{"formula": "beta-Rb2CO3", "xc": "r2SCAN", "energy above the ground-state hull [meV/atom]": 0.0, "cohesive energy (E_coh) [eV atom⁻¹]": 4.82, "crystal density [g/cm3]": 3.45, "experiment": "Rb2CO3 (P21/c): density = 3.47 g/cm³"}